Calculations on AgMo₂(PO₄)₃(111̄) (C2/c, #15) with r²SCAN+rVV10 yield a surface energy per unit area of 0.94 J/m².

Calculations on Sr₄ON(001) (P2/m, #10) with DFT-r2SCAN yield a surface energy per unit area of 0.55 J/m².

Calculations on PbCu₈Si₃Se₁₂(011̄) (P1, #1) with DFT-r2SCAN yield a surface energy per unit area of 0.27 J/m².

With DFT-r2SCAN, we obtain for Sr₃La₂Pb₃(0001) (P6₃/mcm, #193) a surface energy per unit area of 0.61 J/m².